First-principles data

We ran r2SCAN on hexagonal Zr₂Co₃Sn (#194) and found that its volume per atom is 16 Å³ per atom.
When orthorhombic CuNiSnO₄ (#74) is calculated with r²SCAN+U, the Cu 3d electron count per atom (filled states) is 9.2, the band center ε_3d − E_VBM of occupied Cu states is -4.10 eV, the Ni 3d electron count per atom (filled states) is 8.2, the band center ε_3d − E_VBM of occupied Ni states is -2.75 eV, the Sn 5s electron count per atom (filled states) is 0.7 and the band center ε_5s − E_VBM of occupied Sn states is -7.21 eV.
When marcasite-type CoAs₂ is calculated with r2SCAN, the intensity reflection coefficient at 450 nm is 56 %, the intensity reflection coefficient at 550 nm is 48 %, the intensity reflection coefficient at 633 nm is 46 % and the intensity reflection coefficient at 650 nm is 46 %.
When orthorhombic Zn₂(TeO₃)F₂ (#62) is calculated with r2SCAN, the F-site V_zz is -5.49 ×10²¹ V/m² and the quadrupole asymmetry parameter for fluorine is 0.50.